Computed values

rhombohedral Ag3 N1 O3 Se1 (R3c), P substituting for N, 1 in 4; DFT (PBEsol); ΔE_sub -1.24 eV
eta-Ti4Cu2O, Li substituting for Cu, 1 in 8; SevenNet-l3i5 (machine-learned potential); ΔE_sub 1.51 eV
(101)-oriented tetragonal Au1 Ge1 Zr4 surface (P4/mcc), 6.3 Å film; SCAN+rVV10; work function φ 3.66 eV
tetragonal Al2 Ba1 Pt2 (P4/nmm); PBEsol+SOC; density of states within about 0.2 eV of the Fermi energy 0.588 states/eV per atom
triclinic Al3 Ga4 Sb7 (P1), neutral Al-on-Ga antisite (site 2 of 2), 28-atom cell; r2SCAN meta-GGA; average outward displacement of the defect's nearest neighbors 0.011 Å; maximum host-atom displacement Δr_max 0.012 Å
AlB2-type HfB2 (P6/mmm), Li substituting for Hf, 1 in 8; HSE06 hybrid DFT; ΔE_sub 3.43 eV
FeIr6Pt (P4/mmm), neutral Ir vacancy (next to 8 Ir and 4 Pt), 32-atom cell, from the pure elements; HSE06 hybrid DFT (remark: doubtful: it includes the strain energy of another functional's geometry); formation energy E_f 1.38 eV
(110)-oriented cubic Ca1 Na1 P1 surface (F-43m), 4.7 Å film; optB88-vdW; ionization energy 3.77 eV